Computed values

Task: estimate the rev-vdW-DF2 result for a MeCp adlayer on the Rh(100) surface (1.82 nm² of surface per periodic cell).
Answer: work function of the adsorbate-covered surface at 0.6 per nm² 4.81 eV, average QTAIM (Bader) charge per adsorbate at 0.6 nm⁻² -0.14 e, work function of the adsorbate-covered surface at 1.1 per nm² 4.38 eV, average QTAIM (Bader) charge per adsorbate at 1.1 nm⁻² -0.19 e, work function of the adsorbate-covered surface at 1.7 per nm² 4.10 eV and average QTAIM (Bader) charge per adsorbate at 1.7 nm⁻² -0.24 e